| Crystal | Space group | Case | Functional | Remark | Nearest-neighbour Fe–S distance, charge state +3 [Å] | Nearest-neighbour Fe–S distance, charge state +2 [Å] | Nearest-neighbour Fe–S distance, charge state +1 [Å] |
|---|---|---|---|---|---|---|---|
| 1T-HfS2 | P-3m1, no. 164 | interstitial Fe | DD-RSH-CAM | this charge state isn't settled | 2.47 | 2.54 | 2.52 |